First-principles data

Task: estimate the Boltzmann equation in PET-MAD, on a structure that the potential relaxed and DFT didn't result for PtSe$_2$ (Fd-3m) (temperature: 300).
Answer: coherence fraction κ$_C$/κ$_L$ at room temperature (MLIP, BTE) 1 %, four-phonon scattering rate normalized to the total rate for heat-carrying phonons at room temperature (BTE with MLP force constants) 12 % and mean free path above which phonons carry half of the heat at room temperature (Boltzmann transport, machine-learned potential) 188.4 nm

Task: estimate the Boltzmann equation in PET-MAD, on a structure that the potential relaxed and DFT didn't result for RbRhO$_2$ (R-3m) (temperature: 300).
Answer: coherence fraction κ$_C$/κ$_L$ at room temperature (MLIP, BTE) 1 %, four-phonon scattering rate normalized to the total rate for heat-carrying phonons at room temperature (BTE with MLP force constants) 17 % and mean free path above which phonons carry half of the heat at room temperature (Boltzmann transport, machine-learned potential) 39.4 nm

Q: What does Boltzmann equation in PET-MAD, on a structure that the potential relaxed and DFT didn't give for AgCu$_2$AsSe$_4$ (Pmn2$_1$) (temperature: 300)?
A: The coherence fraction κ$_C$/κ$_L$ at room temperature (MLIP, BTE) is 11 %, the four-phonon scattering rate normalized to the total rate for heat-carrying phonons at room temperature (BTE with MLP force constants) is 17 % and the mean free path above which phonons carry half of the heat at room temperature (Boltzmann transport, machine-learned potential) is 33.3 nm.

Task: estimate the Boltzmann equation in PET-MAD, on a structure that the potential relaxed and DFT didn't result for CaSc2S4 (P-31m) (temperature: 300).
Answer: coherence fraction κ$_C$/κ$_L$ at room temperature (MLIP, BTE) 8 %, four-phonon scattering rate normalized to the total rate for heat-carrying phonons at room temperature (BTE with MLP force constants) 4 % and mean free path above which phonons carry half of the heat at room temperature (Boltzmann transport, machine-learned potential) 28.4 nm

Task: estimate the Boltzmann equation in PET-MAD, on a structure that the potential relaxed and DFT didn't result for HgSc2S4 (Fd-3m) (temperature: 300, grain: 50).
Answer: coherence fraction κ$_C$/κ$_L$ at room temperature (MLIP, BTE) 12 %, four-phonon scattering rate normalized to the total rate for heat-carrying phonons at room temperature (BTE with MLP force constants) 9 %, mean free path above which phonons carry half of the heat at room temperature (Boltzmann transport, machine-learned potential) 6.8 nm and κ$_l$,avg (grain size 50 nm, 300 K, MLIP-BTE) 1.71 W/m·K

Q: What does Boltzmann equation in PET-MAD, on a structure that the potential relaxed and DFT didn't give for CsCu$_3$O$_2$ (P-3m1) (temperature: 300)?
A: The coherence fraction κ$_C$/κ$_L$ at room temperature (MLIP, BTE) is 10 %, the four-phonon scattering rate normalized to the total rate for heat-carrying phonons at room temperature (BTE with MLP force constants) is 17 % and the mean free path above which phonons carry half of the heat at room temperature (Boltzmann transport, machine-learned potential) is 3.6 nm.

Q: What does Boltzmann equation in PET-MAD, on a structure that the potential relaxed and DFT didn't give for KGaSe2 (C2/c) (temperature: 300)?
A: The coherence fraction κ$_C$/κ$_L$ at room temperature (MLIP, BTE) is 12 %, the four-phonon scattering rate normalized to the total rate for heat-carrying phonons at room temperature (BTE with MLP force constants) is 15 % and the mean free path above which phonons carry half of the heat at room temperature (Boltzmann transport, machine-learned potential) is 5.6 nm.

Task: estimate the Boltzmann equation in PET-MAD, on a structure that the potential relaxed and DFT didn't result for RbAc$_2$CuTeSe$_3$ (Cmcm) (temperature: 300).
Answer: coherence fraction κ$_C$/κ$_L$ at room temperature (MLIP, BTE) 15 %, four-phonon scattering rate normalized to the total rate for heat-carrying phonons at room temperature (BTE with MLP force constants) 16 % and mean free path above which phonons carry half of the heat at room temperature (Boltzmann transport, machine-learned potential) 14.8 nm